DFT results

Compound & Symmetry & Theory & Remark & Enthalpy of mixing ΔH_mix from the P4/mmm end members Ti2NbSb and Zr2NbSb [meV atom⁻¹] \\
\hline
tetragonal Nb1 Sb1 Ti1 Zr1 & I4/mmm, #139 & WC & doubtful: it includes the strain energy of another functional's geometry & 31.54 \\